formula  system  theory  result
first transition state for H3PO4-assisted hydrolysis of the Si–N bond in the silicon nitride cluster model Si(NH2)3-NH2 in aqueous solution  3 further explicit waters, etchant at 1 mol/L, associative path; at this point: Si-O forms  B3LYP-D4/C-PCM  Si–N(leaving group) distance 1.820 Å; imaginary frequency magnitude 73 1/cm; bond-forming Si–O distance 2.836 Å; angle between the forming bond and the leaving-group bond 165 degrees
fourth transition state in the aqueous cleavage of the Si-N bond of Si(NH2)2F-NHSiH3 (a cluster model of silicon nitride) by NH2OH (by its O)  3 further explicit waters, etchant at 1 mol/L, associative path; at this point: H transfer  B3LYP-D4/C-PCM  Si–N(leaving group) distance 1.729 Å; imaginary frequency magnitude 888 1/cm